First-principles data

* ordered Mo₀.₂₅W₀.₇₅O₃ (P4, No. 75): DFT-PBEsol volume per atom 14 Å³ per atom
* ordered Sr₂Sb₀.₅As₀.₅ (P4/mmm, No. 123): HSE12 volume per atom 37 Å³ per atom
* ordered Zn₀.₅Hg₀.₅Se (Cm, No. 8): MACE-MPA-0 (machine-learned potential) volume per atom 27 Å³ per atom
* ZrAgGa2 (P4/mmm), +1.5% biaxial strain in the (001) plane: DFT (LDA) volume per atom 17 Å³ per atom
* Hg₅Cu (P4/mmm, No. 123): PET-MAD-S 1.6 (machine-learned potential) volume per atom 23 Å³ per atom
* B₂PSb (P4̄m2, No. 115): DFT (LDA) volume per atom 14 Å³ per atom
* Ba₄Y₃LuO₁₀ (Cm, No. 8): r²SCAN+D3(BJ)-ATM volume per atom 18 Å³ per atom
* Ni₃Al (trinickel aluminide) (Fm3̄m, No. 225): DFT-PBEsol volume per atom 11 Å³ per atom
* Al₂NP (Cm, No. 8): PET-OMAD-S (machine-learned potential) volume per atom 15 Å³ per atom
* NaGeSb (R3m, No. 160): PET-OMat-S (machine-learned potential) volume per atom 29 Å³ per atom
* ZrNbSi (Ima2, No. 46): PET-MAD-S 1.6 (machine-learned potential) volume per atom 18 Å³ per atom
* Hg₃Se₂S (Cm, No. 8): DFT-PBEsol volume per atom 28 Å³ per atom